First-principles data

rhombohedral gallium(III) oxide (space group No. 160), neutral O vacancy (V(O)) (site 2 of 3), periodic cell with 35 atoms by mBJ -> calculated largest energy gap near the Fermi level 3.702 eV, calculated highest occupied to lowest unoccupied eigenvalue gap 3.702 eV; vs observed: undoped Ga2O3 (C2/m): band gap = 4.9 eV (bulk)
monoclinic Nb3WV2C6 (space group No. 6), neutral Nb vacancy (Vac(Nb)) (site 2 of 3), relative to the pure elements, supercell of 24 atoms by PBEsol -> formation energy E_f 4.40 eV
monoclinic CaZnP (space group No. 12) by r2SCAN-L (remark: doubtful: it includes the strain energy of another functional's geometry) -> ΔH_f -0.86 eV/atom
hexagonal Ti6CuTe2(10-10) slab (space group No. 189), slab thickness = 12.2 Å by HSE06 (remark: doubtful: it includes the strain energy of another functional's geometry) -> E_surf 1.52 J/m2
tetragonal Rh2AgSi(110) slab (space group No. 123), slab thickness = 6.1 Å by HSE06 -> calculated energy gap 0.00 eV
orthorhombic Ru3B(110) slab (space group No. 63), slab thickness = 13.3 Å by HSE06 -> DOS within ~0.2 eV of E_F 0.639 states/eV per atom
In2AlAsSb2 (space group Pm), neutral Sb-on-In antisite (site 4 of 4), 24-atom cell, from the pure elements by r2SCAN -> formation energy E_f 1.71 eV
tetragonal Ca4Bi3SbSe8F4 (space group No. 107) by rev-vdW-DF2 -> average volume per atom 23.6 Å3/atom
triclinic magnesium metatitanate(001) slab (space group No. 2), slab thickness = 10.1 Å by r2SCAN -> E_surf 0.71 J/m2
monoclinic hafnium triselenide (space group No. 11), Si at the Se position (Si(Se)) (site 1 of 3), Si doping level: 4.17% by r2SCAN+rVV10 -> cell parameter a 5.329 Å, lattice constant b 3.714 Å, c-axis length 9.482 Å, mean dopant–nearest-neighbour distance 2.233 Å, relative change in mean atomic volume -1.649 %
orthorhombic Fe2Pt3(010) slab (space group No. 43), slab thickness = 12.9 Å by MS-PBEl (remark: doubtful: the cells may differ in a second way, such as a distortion that only some of them made, so their differences needn't come from the stated change) -> work function 4.51 eV
orthorhombic LiH2AsOF6 (space group No. 74), neutral H vacancy (V(H)), periodic cell with 44 atoms by DD-RSH-CAM -> calculated highest occupied to lowest unoccupied eigenvalue gap 10.44 eV, total magnetic moment per cell 1 Bohr magnetons